{"formula": "elementary step cyclo[C(C(C)(CH2))CHCHCCHCH]* -> cyclo[C(C(C)(CH))CHCHCCHCH]* + H* on the Ru(10-11) surface", "xc": "r²SCAN+rVV10//rev-vdW-DF2", "remark": "not checked against measurements", "reaction energy relative to isolated adsorbed species, without coadsorbate interactions [eV]": -0.10}
{"formula": "adsorbed SiF2 on Si-terminated NbSi2(10-12)", "xc": "rev-vdW-DF2", "nearest surface Nb distance from adsorbate Si [Å]": 2.50, "minimum Si-Si bond length between adsorbate and surface [Å]": 2.68, "r(F–Si) within the adsorbate [Å]": 1.61}
{"formula": "amorphous HfO2 surface bearing 6.7 OH groups per nm²", "case": "reaction Hf(NMe2)4 → HfC8H24N4(H)* (in which the surface's O-H bond parts, with what it took from the surface in brackets; Hf(NMe2)4 = tetrakis(dimethylamido)hafnium) at a full inhibitor layer of trimethoxy(propyl)silane (bound by Si(nPr)(OMe)3 + H* → SiC5H13O2* + CH4O; 2.5 per nm²), less one molecule per cell,, 1.19 nm² cell, gas at 10 Pa", "xc": "transition-state theory on optB88-vdW//r²SCAN+rVV10", "remark": "not checked against measurements; one patch of a glass that a learned potential made; with estimated vibrations", "base-10 logarithm of the unimolecular rate constant from the adsorbed state in s⁻¹ at 250 °C": 4.9}
{"formula": "gaseous CF3CH=CHCF3", "case": "name: (E)-1,1,1,4,4,4-hexafluoro-2-butene", "xc": "B2GP-PLYP-D3(BJ)//ωB97X-D3(BJ)", "vertical ionisation energy (VIE) [eV]": 12.02, "adiabatic ionisation potential (AIP) [eV]": 11.54, "adiabatic electron affinity EA_ad [eV]": 0.45}
{"formula": "In4AsP3", "sg": "P-43m", "case": "B interstitial (B_i), an ordered alloy", "xc": "r²SCAN+rVV10 with HSE06 band edges", "remark": "a lower state may be missing", "zero-phonon line (ZPL) for electron capture at q = +3 [eV]": 0.86}
{"formula": "gaseous P(CH3)3", "xc": "PBE0-D3(BJ)", "C–H distance [Å]": 1.09, "P–C distance [Å]": 1.84}
{"formula": "Cu", "sg": "Fm-3m", "case": "free-standing 2.28 nm thick (110) film, 18 atomic layers, 300 K, current along [1-10]", "xc": "RPBE on rescaled r²SCAN geometries", "remark": "not checked against measurements", "ballistic conductance per unit width [G₀/nm]": 33.5, "ballistic conductance normalised to cross-sectional area [×10¹⁵ S/m²]": 1.11, "Sharvin conductance per unit area relative to the bulk value": 0.994, "conductivity relative to bulk at the same constant relaxation time": 0.948}
{"formula": "H interstitial in amorphous In-Zn-O (In:Zn = 1:2)", "case": "charge +1, as a hydroxyl whose O is bonded to Zn at 2.04 Å, Zn at 2.10 Å, Zn at 2.26 Å, with the next O 2.21 Å from H", "xc": "r2SCAN meta-GGA", "remark": "a learned potential made the glass; this method's wavenumbers just missed their lab check", "calculated harmonic O-H stretch frequency [cm^-1]": 3622, "O–H bond distance [Å]": 0.973, "Bader atomic charge of H [e]": 0.58}